Computed values

## ZrPtGe2 in Pmn21
MACE-MPA-0 (machine-learned potential) results
highest zone-centre vibration of the computed cell: 209.5 cm⁻¹